Simulation summary

We ran r2SCAN with HSE06 band edges on Cl on C's site in 3C-SiC (F-43m) (remark: an unsure finite-size correction) and found that its zero-phonon transition energy for hole capture by the q = +2 defect is 1.45 eV, its lattice relaxation energy for hole capture by the +2 charge state is 0.15 eV, its average phonon energy for hole capture in charge state +2 is 77 meV, its lower bound on the Huang–Rhys factor S for hole capture in charge state +2 is 1.9, its classical hole capture barrier (q = +2) is 2.93 eV and its photoluminescence linewidth at room temperature for recombination of a valence-band hole with the defect in charge state +2 is 0.26 eV.

We ran r2SCAN with HSE06 band edges on As on the Ga site in zinc-blende GaP and found that its zero-phonon line (ZPL) for electron capture at q = +1 is 1.17 eV, its relaxation energy for electron capture in charge state +1 is 0.25 eV, its mean phonon energy ħω for electron capture at q = +1 is 36 meV, its lower limit on the Huang–Rhys factor for electron capture by a center of charge +1 is 7.0, its classical nonradiative multiphonon (NMP) barrier for electron capture in charge state +1 is 0.82 eV and its emission FWHM at room temperature for electron capture in charge state +1 is 0.29 eV.

When As on the S site in zinc-blende CdS is calculated with HSE06 (remark: not checked against measurements), the zero-phonon line (ZPL) for electron capture at q = 0 is 1.10 eV, the relaxation energy for electron capture in charge state 0 is 0.41 eV, the mean phonon energy ħω for electron capture at q = 0 is 24 meV, the lower limit on the Huang–Rhys factor for electron capture by a center of charge 0 is 17.3, the classical nonradiative multiphonon (NMP) barrier for electron capture in charge state 0 is 0.29 eV and the vertical emission energy for radiative electron capture by the 0 state is 0.69 eV.

We ran DD-RSH-CAM on Al on the C site in Si2CN4 (Aea2) (remark: this method missed its lab check on levels) and found that its zero-phonon line (ZPL) for electron capture at q = 0 is 4.31 eV, its relaxation energy for electron capture in charge state 0 is 1.31 eV, its mean phonon energy ħω for electron capture at q = 0 is 80 meV, its classical nonradiative multiphonon (NMP) barrier for electron capture in charge state 0 is 1.71 eV, its vertical emission energy for radiative electron capture by the 0 state is 3.00 eV and its emission FWHM at room temperature for electron capture in charge state 0 is 0.80 eV.